First-principles data

Compound; Case; Functional; Remark; Coverage-induced change in adsorption energy from the clean surface (positive if weaker) [eV]
CH3CH2I adsorbed on Mo(110) precovered with 1.1 PhMe per nm²; surface cell area 1.75 nm²; optB88-vdW//rev-vdW-DF2; "the same calculation in rev-vdW-DF2 missed its lab check on clean surfaces; the clean surface's cell may differ in width"; 0.08
H₂* on PF₃-precovered Ru(0001), 2.9 PF₃ nm⁻²; surface cell area 1.02 nm²; optB88-vdW//rev-vdW-DF2; "the same calculation in rev-vdW-DF2 missed its lab check on clean surfaces; it may split as it lands"; -0.02